Calculated properties

crystal & symmetry & functional & result \\
\hline
Mn5Si3 & I4mm & DFT-r2SCAN & number of 3d electrons per manganese atom in filled states 5.9; E_F-referenced center of mass of the occupied Mn 3d partial DOS -2.56 eV; number of 3p electrons per silicon atom in filled states 3.1; E_F-referenced center of mass of the occupied Si 3p partial DOS -4.83 eV \\
Ag5VO4F2 & Amm2 & DFT-r2SCAN & conduction-band effective mass 1.50 m₀ \\
Li2PbO3 & C2/c & r2SCAN + spin-orbit coupling & valence-band spin-splitting energy 0.00 meV; valence-band spin-splitting coefficient α 0.00 eV Å; conduction-electron spin splitting 0.00 meV; coefficient α of the linear-in-k spin splitting in the conduction band 0.00 eV Å \\
TlAgICl & P3m1 & r2SCAN+rVV10 & energy spacing of the two uppermost valence bands 0.00 eV \\
CaMn4Si5O15 & P-1 & r2SCAN+U & Pugh ratio (K/G) 2.16; longitudinal wave speed c_L 6.96 km/s; shear wave velocity 3.72 km/s; Debye-averaged speed of sound 4.16 km/s; θ_Debye 544 K; glass limit of κ_lat 1.5 W m-1 K-1 \\
Cs2InVBr6 & Fm-3m & r2SCAN+U+rVV10 & mean Bader effective charge Q_B of Cs 0.87 e; mean Bader effective charge Q_B of In 0.82 e; mean Bader effective charge Q_B of V 1.60 e; mean Bader effective charge Q_B of Br -0.69 e \\
CaPt5P2 & Immm & DFT-r2SCAN & avg. Im ε_inter for λ from 800 to 2500 nm 31 \\
SrMgAu5 & I-4m2 & DFT-r2SCAN & N(E_F) including spin-orbit coupling 0.33 per eV per atom \\
Ta2NiS6 & C2/m & r2SCAN+rVV10 & B_0 48 GPa \\
MgCo4In6 & I-42m & DFT-r2SCAN & Bader volume averaged over Mg sites 8.7 Å3; Bader volume averaged over Co sites 15.3 Å3; Bader volume averaged over In sites 24.0 Å3 \\
ZrCuAu2 & Pmmn & DFT-r2SCAN & optical reflectivity R at 450 nm 46 %; optical reflectivity R at 550 nm 53 %; optical reflectivity R at 633 nm 55 %; optical reflectivity R at 650 nm 55 % \\
CsNa2Si17 & Fd-3m & DFT-r2SCAN & calculated E_gap 0.00 eV \\
Sr2Ag4SnGe3 & P-4m2 & DFT-r2SCAN & number of 4s electrons per germanium atom in filled states 1.7; E_F-referenced center of mass of the occupied Ge 4s partial DOS -8.32 eV; number of 4p electrons per germanium atom in filled states 3.4; E_F-referenced center of mass of the occupied Ge 4p partial DOS -2.43 eV \\
RbKCoCl4 & P21/m & r2SCAN+U+rVV10 & valence-band separation E_v1 − E_v2 within the VBM spin channel 0.00 eV \\
TlCu2ZrCl8 & P-1 & r2SCAN+rVV10 shifted to the HSE06 gap & long-wavelength index of refraction 2.20; high-frequency dielectric constant 4.85; index of refraction at 589 nm 1.92; optical anisotropy Δn in the long-wavelength limit 0.469; birefringence value (Δn) at λ = 589 nm 0.268; direct optical absorption onset E_onset at 1 μm⁻¹ 1.04 eV \\
Y2Au3In & Fmmm & DFT-r2SCAN & ε′(633 nm) -1.5; dielectric loss factor ε″ at 633 nm wavelength 12 \\